First-principles data

Calculations on the neutral v<sub>Bi</sub> defect in rhombohedral tristrontium dibismuthide in R-3c (30-atom cell, Bi-rich) with MACE-MPA-0 (machine-learned potential) yield a defect formation energy of 2.63 eV.
Calculations on tetragonal PdCuZn<sub>2</sub> in P4/mmm with rev-vdW-DF2 yield a density of states within about 0.4 eV of the Fermi level of 0.329 states/eV per atom.
Calculations on the (100) surface of Mg2CdZn2Se5 in I-4m2 (6.2 Å film) with r²SCAN yield an electron affinity of 3.57 eV.
Calculations on trigonal NbWSe<sub>3</sub>Te in P3m1 with r²SCAN yield a density of states within about 0.4 eV of the Fermi level of 0.468 states/eV per atom.
Calculations on a (11-20) slab of trigonal HfTaSi<sub>2</sub>C<sub>4</sub> in P3m1 (6.5 Å film) with HSE yield a computed smallest direct gap of 1.295 eV.
With r²SCAN, we obtain for the neutral v<sub>Pt</sub> defect in rhombohedral Mg<sub>8</sub>ScPt<sub>6</sub> in R-3 (30-atom cell, from the pure elements) a defect formation energy of 2.05 eV.
Calculations on cubic Ba<sub>2</sub>CdTeO<sub>6</sub> in Fm-3m with HSE yield a lattice constant a of 8.362 Å, a density of 6.938 g/cm³, a mean distance to the nearest neighbour of 2.162 Å and a shortest distance between two atoms of 1.920 Å.
With GGA-PBEsol, we obtain for orthorhombic V<sub>2</sub>FeGa in Ama2 an energy of formation of -0.29 eV per atom.
With r²SCAN, we obtain for the Al<sub>Ga</sub> defect (site 1 of 2) in trigonal Ti<sub>8</sub>Ga<sub>4</sub>CN<sub>3</sub> in P-3m1 (8.33% Al) a lattice constant a of 3.020 Å, a lattice constant c of 26.57 Å, a mean distance from the doped site to its 12 nearest neighbours of 2.904 Å and a change in volume per atom of 0.065 %.
With GGA-PBEsol, we obtain for A15 Nb3Sn in Pm-3n a density of states within about 0.4 eV of the Fermi level of 1.166 states/eV per atom.
With r²SCAN-L, we obtain for monoclinic Mg<sub>2</sub>Au<sub>3</sub>Ag<sub>2</sub>Hg<sub>2</sub> in Cm (remark: doubtful: it includes the strain energy of another functional's geometry) an energy of mixing from Mg2Au3Ag4 and Mg2Au3Hg4 in the C2/m structure of -9.124 meV/atom.
Calculations on the neutral v<sub>O</sub> defect (site 1 of 3) in triclinic barium bismuth oxyborate in P-1 (28-atom cell, from the pure elements) with SevenNet-0 (machine-learned potential) yield a defect formation energy of 4.89 eV.
Calculations on the neutral v<sub>W</sub> defect in hexagonal TiNbWN<sub>3</sub> in P-6 (36-atom cell) with HSE (remark: doubtful: the average over energy may be far from the value at the Fermi level itself, and can even change the other way) yield a density of states within about 0.4 eV of the Fermi level of 0.111 states/eV per atom.
With r²SCAN, we obtain for double perovskite Ca<sub>3</sub>ReO<sub>6</sub> a lattice constant a of 5.499 Å, a lattice constant b of 5.811 Å and a lattice constant c of 9.677 Å.
With GGA-PBEsol, we obtain for a (001) slab of monoclinic AuAsTe in C2/m (13.1 Å film) a density of states within about 0.2 eV of the Fermi level of 0.361 states/eV per atom.
With PBEsol+DMFT, we obtain for tetragonal Ti<sub>6</sub>C<sub>2</sub>O in P4<sub>2</sub>/mnm a largest lasting moment of a d shell in the paramagnet of 0.108 μB and a largest instantaneous moment of a d shell of 1.590 μB.
Calculations on the (100) surface of Sc2Pd2Sn in P4/mbm (7.5 Å film) with PBEsol+DMFT yield a largest lasting moment of a d shell in the paramagnet of 0.016 μB, a largest instantaneous moment of a d shell of 0.762 μB and a mass enhancement of the quasiparticles of 1.004.
With DFT-LDA, we obtain for Rb9BaCu2Sb4 in P1 (middle pair) a largest spin moment on one atom of 0.000 μB.
With r²SCAN+rVV10+SOC, we obtain for the neutral v<sub>Cu</sub> defect (next to 4 Cu and 8 Rh) in tetragonal Rh<sub>4</sub>Cu<sub>5</sub> in I4/mmm (27-atom cell) a density of states within about 0.4 eV of the Fermi level of 1.084 states/eV per atom.
With GGA-PBEsol, we obtain for BaLaNi2As2 in P-3m1 an energy of formation of -0.93 eV per atom.
With GGA-PBEsol, we obtain for Al substituting for Fe in FeNi6Ag in P4/mmm (1 in 4) a lattice constant a of 3.563 Å, a lattice constant c of 7.114 Å, a mean distance from the doped site to its 12 nearest neighbours of 2.486 Å and a change in volume per atom of 0.326 %.
With GGA-PBEsol, we obtain for a (100) slab of tetragonal MgAgZn<sub>2</sub> in I-4m2 (6.1 Å film) a density of states within about 0.2 eV of the Fermi level of 0.387 states/eV per atom.
With rev-vdW-DF2, we obtain for trigonal ScHf<sub>2</sub>N<sub>3</sub> in P-3m1 a density of states within about 0.2 eV of the Fermi level of 0.252 states/eV per atom.
Calculations on the (100) surface of FeB in Cmcm (7.1 Å film) with r²SCAN yield a density of states within about 0.2 eV of the Fermi level of 0.470 states/eV per atom, a spin polarisation near the Fermi level of -39.71 % and a largest spin moment on one atom of 2.374 μB.
With HISS, we obtain for tetragonal Ti<sub>5</sub>AlSb<sub>2</sub> in I4/mcm a computed band gap of 0.00 eV.
With HSE, we obtain for the (001) surface of SrPd4In6 in I-42m (10.0 Å film) a computed band gap of 0.00 eV.
With BEEF-vdW, we obtain for the (110) surface of Hf2MoPtSi2 in Pmn21 (9.7 Å film) a work function of 4.40 eV.
With HSE, we obtain for the neutral v<sub>Se</sub> defect (next to 2 Cr and 1 Sn) in monoclinic Sn<sub>2</sub>Cr<sub>3</sub>Se<sub>8</sub> in C2/m (26-atom cell) a net spin moment of the cell of 18.43 μB and a largest spin moment on one atom of 3.508 μB.
Calculations on a neutral P vacancy (site 3 of 6) in In6AlP6Sb in R3m (42-atom cell) with GGA-PBEsol (remark: doubtful: it relaxed to a cell whose proportions differ from the given one's by over 8%) yield a net spin moment of the cell of 0.106 μB and a largest spin moment on one atom of 0.013 μB.
With r²SCAN, we obtain for a (100) slab of tetragonal RuRh<sub>3</sub> in I4/mmm (5.7 Å film) a work function of 4.87 eV.
Calculations on the neutral v<sub>Sc</sub> defect (10-fold site) in orthorhombic Sc<sub>4</sub>InS<sub>2</sub> in Cmcm (28-atom cell) with r²SCAN yield a density of states within about 0.4 eV of the Fermi level of 0.635 states/eV per atom.
With r²SCAN, we obtain for the Sc<sub>W</sub> defect in hexagonal tungsten trioxide in P6/mmm (1 in 6) a lattice constant a of 7.476 Å, a lattice constant c of 3.850 Å, a mean distance from the doped site to its 6 nearest neighbours of 2.050 Å and a change in volume per atom of 4.246 %.